(111) twin boundary in MnP-type NiSi with interstitial F, Γ = 1/1.14 atoms/nm²; GGA-PBEsol (remark: not checked against measurements); segregation energy at the most stable site, relative to an interstitial site in bulk NiSi (negative = favourable) -1.85 eV